DFT results

* HgC4N3H5Cl2 [P21/m], (011) surface, ending in H over NH2, HCl (out of HCl2) and C3N, from the bulk band edges: HSE06 ionization potential 6.43 eV
* BaPtGe3 [I4mm], (101) slab, a half layer of Ba termination above Ge and Ge: r²SCAN work function 2.50 eV